Simulation summary

Within r2SCAN meta-GGA, Sr3CdO4 (Pm-3m) is found to have a V/N of 16 Å^3/atom. Within DFT (PBE), BaSmAuSe3 (Cmcm) is found to have a V/N of 28 Å^3/atom. Within HSE06 hybrid DFT, CsInSn2Br6 (Pmn21) is found to have a calculated direct band gap of 2.55 eV. Lu3TaO4N2 (P1) was studied in HSE06 hybrid DFT, where its calculated E_gap equals 4.3 eV.